Within HSE06 hybrid DFT, Si24O47 [P2] is found to have a calculated least direct gap of 6.55 eV.